DFT results

crystal; case; functional; remark; total energy gain from adding 4 free H atoms, charge state 0 throughout [eV]; binding energy (positive if bound) relative to 4 free H atoms (Fermi level at the VBM of 4H-SiC) [eV]; binding energy (positive if bound) relative to 4 free H atoms (Fermi level at mid-gap of 4H-SiC) [eV]
Si vacancy with added 4 H near the interface of SiO2 on the polar faces of 4H-SiC; 0.7 Å into the 4H-SiC from its (0001) silicon-face interface with SiO2 (interface 1); HISS; "one site in one model; the defect moves or rebonds away from this site; includes a wider rearrangement of the stack; not checked against measurements"; 16.14; 12.07; 15.29